initially bare amorphous HfO2, after replacing 5.0 O per nm² by S, reaction O(surface) + 1/2 S2(g) → S(surface) + 1/2 O2(g), 1.20 nm² cell
functional: RPBE//r²SCAN+rVV10
remark: not checked against measurements; a rebuilt layer, which a real surface needn't reach; one patch of a glass that a learned potential made
ΔEr averaged over coverage from 0 to this value: 1.82 eV

AlN(0001), with NH2 on three in four of the top Al atoms and NH3 on the rest, after replacing 1.0 NH2 per nm² by Cl, reaction NH2(surface) + 1/2 Cl2(g) → Cl(surface) + 1/2 N2(g) + H2(g), 1.00 nm² cell
functional: RPBE//r²SCAN+rVV10
remark: not checked against measurements; the polar slab has an unscreened field
ΔEr averaged over coverage from 0 to this value: -1.16 eV

Br-covered Cu(111) at a coverage of 9.1 Br atoms/nm², starting from the clean surface, reaction HBr(g) → Br(surface) + 1/2 H2(g), lateral cell area of 0.66 nm²
functional: rev-vdW-DF2//r²SCAN+rVV10
remark: r2SCAN+rVV10 missed its lab check; a rebuilt layer, which a real surface needn't reach
ΔEr averaged over coverage from 0 to this value: -0.87 eV

hydroxylated monoclinic ZrO2(-111), with 4.5 bridging OH per nm², after replacing 0.8 OH per nm² by Br, reaction OH(surface) + HBr(g) → Br(surface) + H2O(g), 1.33 nm² cell
functional: RPBE//r²SCAN+rVV10
remark: not checked against measurements
ΔEr averaged over coverage from 0 to this value: -0.62 eV

H-covered Al(111) at a coverage of 14.5 H atoms/nm², starting from the clean surface, reaction H(g) → H(surface), lateral cell area of 0.83 nm²
functional: rev-vdW-DF2//r²SCAN+rVV10
remark: r2SCAN+rVV10 missed its lab check; a rebuilt layer, which a real surface needn't reach
ΔEr averaged over coverage from 0 to this value: -2.36 eV

N-covered Mo(110) at a coverage of 14.3 N atoms/nm², starting from the clean surface, reaction 1/2 N2(g) → N(surface), lateral cell area of 0.84 nm²
functional: r²SCAN+rVV10
remark: this method missed its lab check; a rebuilt layer, which a real surface needn't reach
ΔEr averaged over coverage from 0 to this value: -1.45 eV
mean energy change of the reaction on going from 10.7 nm⁻² to this coverage: -0.90 eV

initially clean Si(111)-(2×2) adatom–rest-atom surface after adsorption of 5.2 H atoms per nm², reaction H(g) → H(surface), lateral cell area of 1.53 nm²
functional: RPBE//r²SCAN+rVV10
remark: r2SCAN+rVV10 missed its lab check on metals; a rebuilt layer, which a real surface needn't reach
ΔEr averaged over coverage from 0 to this value: -3.06 eV

rearranged configuration of a-SiO2 with surface OH after HCl adsorption at 4.1 molecules/nm², reaction HCl(g) → HCl(surface, split or whole), lateral cell area of 1.45 nm²
functional: r²SCAN+rVV10
remark: not checked against measurements; a rebuilt layer, which a real surface needn't reach; one patch of a glass that a learned potential made
ΔEr averaged over coverage from 0 to this value: -0.51 eV
mean energy change of the reaction on going from 2.8 nm⁻² to this coverage: -0.41 eV

bare TiN(100) following bromine adsorption, 8.4 × 10¹⁴ cm⁻² Br added, reaction Br(g) → Br(surface), lateral cell area of 0.71 nm²
functional: r²SCAN+rVV10
remark: not checked against measurements
ΔEr averaged over coverage from 0 to this value: -3.06 eV

HF/MgO(100) (8.5 molecules nm⁻² adsorbed on the clean surface), reaction HF(g) → HF(surface, split or whole), lateral cell area of 1.41 nm²
functional: rev-vdW-DF2//r²SCAN+rVV10
remark: not checked against measurements; a rebuilt layer, which a real surface needn't reach
ΔEr averaged over coverage from 0 to this value: -1.67 eV
mean energy change of the reaction on going from 5.7 nm⁻² to this coverage: -1.52 eV

rearranged model of amorphous InGaZnO4 with OH termination in which chlorine replaces 5.2 OH groups per square nanometer, reaction OH(surface) + HCl(g) → Cl(surface) + H2O(g), lateral cell area of 1.16 nm²
functional: r²SCAN+rVV10
remark: not checked against measurements; a rebuilt layer, which a real surface needn't reach; one patch of a glass that a learned potential made
ΔEr averaged over coverage from 0 to this value: -0.52 eV
mean energy change of the reaction on going from 3.4 nm⁻² to this coverage: -0.25 eV

rearranged configuration of a-Al2O3 with surface OH after HCl adsorption at 7.2 molecules/nm², reaction HCl(g) → HCl(surface, split or whole), lateral cell area of 1.11 nm²
functional: rev-vdW-DF2//r²SCAN+rVV10
remark: not checked against measurements; a rebuilt layer, which a real surface needn't reach; one patch of a glass that a learned potential made
ΔEr averaged over coverage from 0 to this value: -0.78 eV
mean energy change of the reaction on going from 5.4 nm⁻² to this coverage: -0.33 eV

initially bare wurtzite ZnO(10-10) with 6.0 O/nm² each replaced by 2 Cl, reaction O(surface) + Cl2(g) → 2 Cl(surface) + 1/2 O2(g), lateral cell area of 1.34 nm²
functional: rev-vdW-DF2//r²SCAN+rVV10
remark: not checked against measurements
ΔEr averaged over coverage from 0 to this value: -1.41 eV

initially bare rutile-phase TiO2(110) with O replaced by Cl (2 Cl per O) at an areal density of 2.6 O nm⁻², reaction O(surface) + Cl2(g) → 2 Cl(surface) + 1/2 O2(g), lateral cell area of 1.15 nm²
functional: HSE06//r²SCAN+rVV10
remark: not checked against measurements; a rebuilt layer, which a real surface needn't reach; sensitive to the slab's thickness
ΔEr averaged over coverage from 0 to this value: -0.08 eV

rearranged form of hydroxylated hexagonal La2O3(0001), with OH, after replacing 5.0 OH per nm² by Br, reaction OH(surface) + HBr(g) → Br(surface) + H2O(g), 1.20 nm² cell
functional: HSE06//r²SCAN+rVV10
remark: not checked against measurements; a rebuilt layer, which a real surface needn't reach
ΔEr averaged over coverage from 0 to this value: -0.88 eV
mean energy change of the reaction on going from 2.5 nm⁻² to this coverage: -0.56 eV

β-Si3N4(0001) with 6.0 NH2 per nm² and 6.0 NH per nm², after exchanging 2.0 NH2 per nm² for Br, reaction NH2(surface) + 1/2 Br2(g) → Br(surface) + 1/2 N2(g) + H2(g), lateral cell area of 1.50 nm²
functional: rev-vdW-DF2//r²SCAN+rVV10
remark: not checked against measurements
ΔEr averaged over coverage from 0 to this value: -0.01 eV

bare NiAl(110) following sulfur adsorption, 17.3 × 10¹⁴ cm⁻² S added, reaction 1/2 S2(g) → S(surface), lateral cell area of 0.92 nm²
functional: RPBE//r²SCAN+rVV10
remark: r2SCAN+rVV10 missed its lab check; a rebuilt layer, which a real surface needn't reach; r2SCAN+rVV10's magnetism here may be an artefact
ΔEr averaged over coverage from 0 to this value: -1.38 eV
mean energy change of the reaction on going from 13.0 nm⁻² to this coverage: -1.26 eV

initially bare W(110), after adsorbing 28.3 H per nm², reaction 1/2 H2(g) → H(surface), 0.85 nm² cell
functional: RPBE//r²SCAN+rVV10
remark: r2SCAN+rVV10 missed its lab check
ΔEr averaged over coverage from 0 to this value: -0.20 eV
mean energy change of the reaction on going from 21.2 nm⁻² to this coverage: 0.36 eV

initially bare GaN(10-10), after adsorbing 3.0 HCl per nm², reaction HCl(g) → HCl(surface, split or whole), 0.99 nm² cell
functional: rev-vdW-DF2//r²SCAN+rVV10
remark: not checked against measurements
ΔEr averaged over coverage from 0 to this value: -2.95 eV
mean energy change of the reaction on going from 2.0 nm⁻² to this coverage: -2.70 eV

hydroxylated bixbyite In2O3 (111) surface, bridging OH density 3.4 nm⁻², following replacement of 3.4 OH nm⁻² by Cl, reaction OH(surface) + HCl(g) → Cl(surface) + H2O(g), lateral cell area of 1.78 nm²
functional: RPBE//r²SCAN+rVV10
remark: not checked against measurements
ΔEr averaged over coverage from 0 to this value: -0.58 eV
mean energy change of the reaction on going from 2.3 nm⁻² to this coverage: -0.25 eV

rearranged form of fluorinated β-Ga2O3(010), with terminal F and bridging F, after replacing 2.9 O per nm² by 2 F each, reaction O(surface) + 2 HF(g) → 2 F(surface) + H2O(g), lateral cell area of 1.37 nm²
functional: HSE06//r²SCAN+rVV10
remark: not checked against measurements; a rebuilt layer, which a real surface needn't reach
ΔEr averaged over coverage from 0 to this value: -0.84 eV
mean energy change of the reaction on going from 2.2 nm⁻² to this coverage: -1.01 eV

F-covered Ir(111) at a coverage of 23.6 F atoms/nm², starting from the clean surface, reaction HF(g) → F(surface) + 1/2 H2(g), lateral cell area of 0.76 nm²
functional: RPBE//r²SCAN+rVV10
remark: r2SCAN+rVV10 missed its lab check; a rebuilt layer, which a real surface needn't reach
ΔEr averaged over coverage from 0 to this value: 0.86 eV

initially bare Ge(100), with buckled dimers (p(2×2)), after adsorbing 12.5 Cl per nm², reaction 1/2 Cl2(g) → Cl(surface), 1.28 nm² cell
functional: HSE06//r²SCAN+rVV10
remark: r2SCAN+rVV10 missed its lab check on metals; a rebuilt layer, which a real surface needn't reach
ΔEr averaged over coverage from 0 to this value: -1.58 eV
mean energy change of the reaction on going from 9.4 nm⁻² to this coverage: -1.29 eV

hydroxylated rutile SnO2(110), with 4.7 terminal OH and 4.7 bridging OH per nm², after adsorbing 0.8 HCl per nm², reaction HCl(g) → HCl(surface, split or whole), lateral cell area of 1.29 nm²
functional: RPBE//r²SCAN+rVV10
remark: not checked against measurements; sensitive to the slab's thickness
ΔEr averaged over coverage from 0 to this value: -0.62 eV